First-principles data

With ωB97M-V/SMD//B3LYP-D4, we obtain for the aqueous cleavage of the Si-O bond of Si(CH3)-O at a corner of the cage Si4O6, whose other corners bear H (a cluster model of a low-k organosilicate) by water (3 further explicit waters, in pure water, direct path with no adduct) (remark: this method missed its lab check) a Gibbs energy barrier at 25 °C (largest rise from the reactants or any minimum reached first) of 84.6 kJ/mol and a log10 of the Eyring rate per bond in s⁻¹ (25 °C, in pure water) of -2.0.
With ωB97M-V//ωB97X-D3(BJ), we obtain for the gas-phase DEA reaction YCl2Br + e⁻ → YCl2⁻ + Br (remark: not checked against measurements) a thermochemical threshold energy at 0 K of 3.02 eV.
With LC-ωPBE, we obtain for the arsenic dangling bond backed by two gallium atoms in the vicinity of the interface of Al2O3 with arsenic-terminated GaAs(001) (0.7 Å into the GaAs from interface 1, the upper As-terminated (001) face of GaAs against Al2O3, total charge 0, reaction: among the atoms of As• + HF, a step that breaks As-As, O-Al and F-H and forms As-H, As-As and Al-F) (remark: one path at one site in one model; a more direct path may be much lower; an end point may not be fully relaxed; may include a change elsewhere in the stack; not checked against measurements) a forward barrier of 0.65 eV.
Calculations on N replacing S in wurtzite CdS (space group #186) (under the most favourable growth conditions for the dopant, Δμ_N = -1.03 eV and Δμ_S = -1.57 eV relative to the elemental phases) with r²SCAN+rVV10 with HSE06 band edges (remark: not checked against measurements) yield a formation energy with Fermi level at valence band top (charge +3) of 3.00 eV, a formation energy with Fermi level at valence band top (charge +2) of 3.06 eV, a formation energy with Fermi level at valence band top (charge 0) of 3.57 eV, a formation energy with Fermi level at valence band top (charge -1) of 4.21 eV and a formation energy with Fermi level in mid gap of 3.10 eV.
Calculations on the isolated neutral Mn–Br diatomic system (energy: CM frame, scattering: classical, potential: repulsive part, state: lowest found) with scalar-relativistic r²SCAN (remark: not checked against measurements) yield a momentum-transfer cross section (at 100 eV) of 3.85 Å², a momentum-transfer cross section (at 300 eV) of 2.38 Å², a momentum-transfer cross section (at 1000 eV) of 1.26 Å² and a momentum-transfer cross section (at 3000 eV) of 0.623 Å².
With r²SCAN-D4//ωB97X-D3(BJ), we obtain for the gas-phase abstraction pathway from MoOCl3 + H to MoOCl2 + HCl (remark: the same calculation in ωB97M-V missed its lab check on transition metals' reaction enthalpies) a reaction enthalpy at 298 K of -80.5 kJ/mol.
Calculations on the reaction C4H10O3P* + H* → BuPO3H2 at a full inhibitor layer of butylphosphonic acid (bound by BuPO3H2 + OH* → PC4H10O3* + H2O; 5.4 per nm²) on a-Al2O3 with an OH site density of 7.2 sites/nm² (A = 1.11 nm² per cell) with r²SCAN+rVV10 (remark: this method missed its lab check on layers' densities and losses; one patch of a glass that a learned potential made; other bonds change too; the slab has a lower form) yield a reaction energy (to the separated products) of 1.04 eV.
Calculations on the gas-phase dissociation InMe(OEt) → InMe + OEt with B2GP-PLYP-D3(BJ)//ωB97X-D3(BJ) (remark: not checked against measurements; a structure keeps a stray imaginary mode) yield a bond dissociation energy at 0 K of 1.84 eV.
With RPBE ΔSCF on r²SCAN+rVV10 geometries, we obtain for a surface Cu atom (bonded to 9 Cu, and to Cl of the adsorbate; level with the adsorbate-free surface's top heavy atom; one of 9 alike) beside reacted AsCl3 (split into As (on Cu) and 3 × Cl (on Cu)) on bare Cu(111) (coverage 1.14 per nm²) (remark: its lab check passed, but had no case like this; other products may be lower) a core-level Cu 2p3/2 binding energy (from the Fermi level, calibrated to one measured line) of 932.60 eV and a core-level Cu 2p3/2 binding-energy shift (relative to the substrate's own line) of -0.21 eV.
Calculations on O vacancy near the amorphous Al2O3/amorphous InGaZnO4 interface (in the amorphous InGaZnO4, 2.5 Å away from interface 2) with DFT-HSE06 (remark: one site in one model; one charge is only metastable; the glass itself may hold the carrier; a nearby site is lower; a lower state of another sort isn't counted; a lower structure may be missing; this method missed its lab check) yield a transition level above valence band of amorphous InGaZnO4 (+2/+1) of 3.24 eV.
Calculations on an isolated pair of neutral H and Pd atoms (lowest electronic state found, positive if the Pd end is positive) with scalar-relativistic r²SCAN yield a dipole moment (0.6 Å apart) of 0.79 D, a dipole moment (0.7 Å apart) of 0.86 D, a dipole moment (0.8 Å apart) of 0.93 D, a dipole moment (0.9 Å apart) of 1.03 D, a dipole moment (1 Å apart) of 1.16 D and a dipole moment (1.1 Å apart) of 1.30 D.
With HISS + transition-state theory with a kT/h prefactor, we obtain for a vacant O site near the interface of SiO2 on 4H-SiC (0001) and (000-1) (0.9 Å into the amorphous SiO2 from interface 1, the Si face, (0001), of 4H-SiC against SiO2, total charge +1, reaction: Si-H-Si → Si-Si + H on a nearby anion) (remark: one path at one site in one model; the products have a lower arrangement; not checked against measurements) a log10 of the zero-point-corrected reverse rate per second (at 125 °C) of -6.0 and a log10 of the zero-point-corrected reverse rate per second (at 400 °C) of 2.0.
With HSE06 on r²SCAN geometries, we obtain for an In atom (bonded to 6 O; 3.05 Å from the defect) at interstitial H (charge -1; as H on metal; nearest metals Ga at 1.6 Å, Zn at 2.1 Å, In at 3.1 Å, Zn at 3.2 Å and In at 3.3 Å) in non-crystalline In–Ga–Zn oxide with [In]:[Ga]:[Zn] = 3:1:2 (remark: such values missed their lab check, which had only other elements; a learned potential made the glass; usually not the lowest form at this charge; includes a lasting rearrangement of the glass) a quadrupole coupling C_Q of ¹¹⁵In of 283 MHz.
With RPBE//rev-vdW-DF2, we obtain for the reaction CNH2* → NH2* + C* on the Si-terminated tetragonal MoSi2(112) surface an activation barrier from the adsorbed reactant of 1.18 eV.
Calculations on the isolated neutral B–Mo diatomic system (lowest electronic state found, relative to the separated-atom limit) with scalar-relativistic CCSD(T) (remark: not checked against measurements) yield an interaction energy (0.9 Å apart) of 57.18 eV, an interaction energy (1 Å apart) of 33.41 eV, an interaction energy (1.1 Å apart) of 19.25 eV, an interaction energy (1.2 Å apart) of 10.64 eV, an interaction energy (1.3 Å apart) of 5.021 eV and an interaction energy (1.4 Å apart) of 1.641 eV.
Calculations on TaCl5 adsorbed on α-cristobalite SiO2(101) with 2.4 OSiMe3 and 2.4 OH per nm² (coverage 0.61 per nm², intact) with r²SCAN+rVV10 (remark: distant slab atoms move, so it may depend on the cell's size; one of several forms of this termination) yield a shortest bond from adsorbate Ta to surface O of 2.28 Å, a shortest hydrogen bond (O-H···Cl, from the surface's H to the acceptor) of 2.43 Å and a largest change in Ta-Cl bond length on adsorption of 0.090 Å.